r2SCAN run on tetragonal Ni2 Si2 Y1 [I4/mmm, no. 139], (001) facet, spin-restricted finished: surface energy = 1.9 J m-2
r2SCAN run on tetragonal Ge4 La2 Mn3 Zn1 [P-4m2, no. 115] finished: shear modulus = 55 GPa, modulus of elasticity = 134 GPa
r2SCAN run on tetragonal Cd1 Ga2 N4 Sn1 [I-42m, no. 121] finished: mass per unit volume = 6.65 g cm⁻³, energy relative to competing phases = 131 meV/atom, cohesion energy = 3.85 eV atom⁻¹
r2SCAN run on HoNiIn [P-62m], no spin finished: volume per atom = 20 Å³/atom
r2SCAN run on monoclinic Hf4 N3 [C2/m, no. 12], (201) facet finished: surface energy = 2.0 J m-2
r2SCAN run on MgZr2 [R-3m] finished: mass per unit volume = 4.87 g cm⁻³, energy relative to competing phases = 57 meV/atom, cohesion energy = 4.32 eV atom⁻¹, Fermi-level density of states = 0.45 per eV per atom
r2SCAN run on cubic N1 Sc1 Ti3 [Pm-3m, no. 221] finished: E_f = -0.7 eV atom⁻¹
r2SCAN run on monoclinic C5 Zr6 [C2/m, no. 12], isolated Ca solute atom finished: Ca solution energy E_sol = 2.32 eV, E_sol(Ca) at the solubility limit = 2.32 eV, misfit volume of Ca = 5.4 Å3
r2SCAN run on Fe4Ga13 [C2/m] finished: volume per atom = 15 Å³/atom
r2SCAN run on orthorhombic bismuth orthoniobate (BiNbO4) [Pbcn, no. 60] finished: calculated energy gap = 2.9 eV [measured: BiNbO4 (phase not stated): band gap 3.5 eV]
r2SCAN run on orthorhombic N1 Nb8 O24 Sr8 [Pmm2, no. 25], spin-restricted finished: E_f = -3.0 eV atom⁻¹
the study of a defect (r2SCAN+rVV10, against HSE06's band edges) run on tetragonal Ga4 Sb2 Se1 Sn1 [I-42m, no. 121], P_Se finished: mid-gap defect formation energy in the most favourable chemical-potential limit = 0.06 eV
PBEsol run on tetragonal B2 Ta3 [P4/mbm, no. 127], (110) facet finished: surface energy = 3.7 J m-2
r2SCAN run on SrPd6HgBi4 [P-1] finished: shear modulus = 12 GPa, modulus of elasticity = 34 GPa
r2SCAN run on Ba2US6 [P42/nmc] (remark: with most of the surface rearranged) finished: degree of elongation of the equilibrium particle shape = 1, flatness of the crystal's equilibrium form = 1.42
HSE06 with spin-orbit coupling where it matters, at 300 K run on scheelite-type calcium molybdenum oxide finished: m*_DOS,e (HSE06) = 2.65 mₑ
r2SCAN run on Sc2Mg2Pd [I4/mmm] finished: E_f = -0.4 eV atom⁻¹
r2SCAN+rVV10 run on triclinic Au1 In31 Se32 Te16 [P1, no. 1], spin-restricted finished: E_f = -0.5 eV atom⁻¹
r2SCAN run on orthorhombic Ge3 In2 Mg3 [Pnma, no. 62] finished: E_f = -0.1 eV atom⁻¹
r2SCAN run on orthorhombic C1 Ru24 Sc36 Zn12 [Fmmm, no. 69], spin-restricted finished: mass per unit volume = 6.47 g cm⁻³, cohesion energy = 4.96 eV atom⁻¹, Fermi-level density of states = 0.604 per eV per atom
r2SCAN+rVV10 run on trigonal Bi4 Pt3 Te2 [P31m, no. 157] finished: mass per unit volume = 11.77 g cm⁻³, energy relative to competing phases = 27 meV/atom, cohesion energy = 4.04 eV atom⁻¹, Fermi-level density of states = 0.38 per eV per atom
r2SCAN run on rhombohedral As3 S1 Sc4 [R-3m, no. 166] finished: mass per unit volume = 4.57 g cm⁻³, energy relative to competing phases = 12 meV/atom, cohesion energy = 5.20 eV atom⁻¹, Fermi-level density of states = 0.24 per eV per atom
r2SCAN run on orthorhombic Hf1 In2 O5 [Pnma, no. 62], (100) facet finished: surface energy = 1.1 J m-2
r2SCAN run on tetragonal Co1 Fe6 Si1 [P4/mmm, no. 123], B_i finished: B binding energy (one added atom) = -1.26 eV, relaxation volume Ω_rel of an interstitial boron atom = 10.7 Å3, M_tot(host cell + one B atom) − M_tot(host cell) = -0.16 μ_B
r2SCAN run on monoclinic P1 Pd8 Zn2 [C2/m, no. 12] finished: bulk modulus = 157 GPa
PBEsol run on Y8As4S3 [C2/m], (010) surface finished: surface energy = 0.7 J m-2
r2SCAN run on KSr2Si3O8(OH) [P-1] finished: shear modulus = 39 GPa, modulus of elasticity = 102 GPa
r2SCAN run on cubic Pt7 Ru1 [Fm-3m, no. 225] finished: maximum local moment m_max = 1.81 μ_B, μ_0M = 0.00 T, modulus of the electron spin polarization P(E_F) = 0.00 %
r2SCAN+rVV10 run on cubic Al1 In26 P27 [F-43m, no. 216] finished: volume per atom = 25 Å³/atom
r2SCAN run on monoclinic Ge1 Hg1 S1 [P2_1/m, no. 11], neutral v_S, S-rich growth conditions finished: formation energy E_f = 1.7 eV
the study of adsorption in HSE06+D4 (starting from r2SCAN's structures) run on monoclinic Hf5 N6 Ti1 [C2/m, no. 12], (131) facet finished: HSE06-D4 adsorption energy of CO = -1.21 eV
r2SCAN run on orthorhombic La1 Li1 Pd2 [Pmmn, no. 59] finished: shear modulus = 20 GPa, modulus of elasticity = 54 GPa